| Compound | Space group | Case | Functional | Remark | Result |
|---|---|---|---|---|---|
| Ba2 Cu1 O6 Te1 | I4/mmm, #139 | - | r2SCAN+D3(BJ) | - | theoretical width of the largest electronic gap close to E_F 0.376 eV; theoretical HOMO-LUMO energy gap ΔE_HL 0.376 eV |
| Al3 Sc2 Zn1 | Pmm2, #25 | neutral Zn vacancy defect (Vac_Zn), 36-atom supercell | BLYP | - | density of states within about 0.4 eV of the Fermi energy 0.577 states/eV per atom |
| In2 Ni2 Sr1 | - | film with its surfaces parallel to the (001) planes, approximately 10 Å thick, indexed in the ordered unit cell, with Tl on the outermost In sites | PBEsol | - | work function φ 4.0 eV |
| Ga6As5Sb | Pmm2 | neutral As vacancy (site 2 of 3), 24-atom cell | HSE06 | doubtful | total magnetic moment per cell 0.500 μB; largest on-site spin moment 0.077 μB |
| Ge2 La2 O1 Y2(100) slab | I4/mmm, #139 | t_film = 9.1 Å | PBEsol | - | surface formation energy 1.1 J/m^2 |
| Ge1 Ir1 La1(001) slab | P2₁3, #198 | t_film = 6.5 Å | PET-MAD-S 1.6 (machine-learned potential) | - | surface formation energy 1.2 J/m^2 |
| Au2 Ni3 Sn2 | R-3m, #166 | - | HSE06 | doubtful: it includes the strain energy of another functional's geometry | E_form -0.1 eV atom⁻¹ |
| Co1 H6 La1 Sr1(110) slab | F-43m, #216 | t_film = 10.3 Å | PBEsol+SOC | - | density of states within about 0.2 eV of the Fermi energy 0.353 states/eV per atom; largest on-site spin moment 0.593 μB; max. abs. orbital moment on a single atom 0.028 μB |
| Cd1 Mg1 S6 Zn4 | P3m1, #156 | neutral S vacancy defect (Vac_S) (site 4 of 6), supercell size: 36 atoms, reference: pure elements | r2SCAN+D3(BJ)-ATM | - | E_f 4.4 eV |
| dizirconium silicide (Zr₂Si) | I4/mmm, #139 | - | SG4 | - | density of states within about 0.2 eV of the Fermi energy 0.590 states/eV per atom |
| ordered Mg₀.₅Zn₀.₅Se | Pmc2₁, #26 | substitutional As on the Se site (As_Se) (site 2 of 2), substitution level 1/16 | PET-OMat-S (machine-learned potential) | - | energy of substitution 2.0 eV |
| Al4 Ga1 In1 Y2 | P4/mmm, #123 | - | WC | - | density of states within about 0.4 eV of the Fermi energy 0.352 states/eV per atom |
| Cs4 Cu1 O2 Rb1 Se1 | P4/mmm, #123 | substitutional F on the O site (F_O), substitution level 1/8 | r²SCAN | - | largest on-site spin moment 0.014 μB |
| As1 B4 Ga1 P3 Sb1 | P1, #1 | - | HSE06 | - | E_form -0.2 eV atom⁻¹ |
| C15 TiCo2 | Fd-3m | Sb substituting for Ti, 1 in 16 | r²SCAN | - | density of states within about 0.4 eV of the Fermi energy 1.022 states/eV per atom; spin polarization near E_F -32.19 % |
| zinc tungsten oxide (ZnWO₄) | P2/c, #13 | substitutional Re on the W site (Re_W), substitution level 1/4 | MS1 | - | total magnetic moment per cell 1 μB; largest on-site spin moment 0.676 μB |